Simulation summary

Within r2SCAN+rVV10, H at the coincidence interface of Ir(111) with two sheets of graphene (most stable site, one solute atom per 0.83 nm², matched at 13:16 surface cells, rotated by 13.9°, graphene strained by -0.5% and -0.5%) (remark: an idealized interface, with no sites tried inside the graphene) is found to have a minimum H-Ir distance from the solute of 1.87 Å, a minimum H-C distance from the solute of 2.57 Å, a q_Bader of the H solute of -0.16 e, a Hirshfeld magnetic moment of the hydrogen solute of 0.00 μB and an atomic volume of the H solute (Voronoi) of 12.8 Å3.
H at the Σ5 (001) twist boundary in face-centred cubic Ir (solute at its minimum-energy site, area per solute 0.74 nm²) was studied in r²SCAN, where its minimum H-Ir distance from the solute equals 1.85 Å, its q_Bader of the H solute equals -0.11 e and its atomic volume of the H solute (Voronoi) equals 10.3 Å3.